cubic AlZnPtTi in F-43m, cubic was studied in r2SCAN, where its Ti 3d projected DOS at the Fermi level (states/eV per Ti atom) equals 1.05, its Pt 5d projected DOS at the Fermi level (states/eV per Pt atom) equals 0.28, its Zn 3d projected DOS at the Fermi level (states/eV per Zn atom) equals 0.008 and its Al 3p projected DOS at the Fermi level (states/eV per Al atom) equals 0.20.
Within r2SCAN, tetragonal Fe2NbB2 in I4/mmm, tetragonal is found to have a minimum B–B interatomic distance of 1.75 Å, a Fe–B nearest-neighbor distance of 2.18 Å and a Nb–B nearest-neighbor distance of 2.49 Å.